{"formula": "scandium iron carbide ScFe₂C₂", "sg": "No. 70", "xc": "r2SCAN", "resistivity times mean free path along worst axis [×10⁻¹⁶ Ω m²]": 20.9, "spin polarisation of current [%]": 4}
{"formula": "Sc6Ge2AsS3", "sg": "C2/m", "xc": "r2SCAN", "resistivity times mean free path along worst axis [×10⁻¹⁶ Ω m²]": 34.4}